{"formula": "Al3As2SbSe3Zn3", "sg": "Cm, no. 8", "xc": "GGA-PBEsol", "longitudinal wave speed cL in a polycrystal [km/s]": 4.797, "transverse acoustic velocity vT in polycrystalline form [km/s]": 2.635, "elastic Debye temperature θD [K]": 304.9}
{"formula": "As2GaGeRu4Sr2", "sg": "Amm2, no. 38", "xc": "GGA-PBEsol", "remark": "doubtful: it relaxed to a cell whose proportions differ from the given one's by over 8%", "longitudinal wave speed cL in a polycrystal [km/s]": 4.682, "transverse acoustic velocity vT in polycrystalline form [km/s]": 2.719, "elastic Debye temperature θD [K]": 338.3}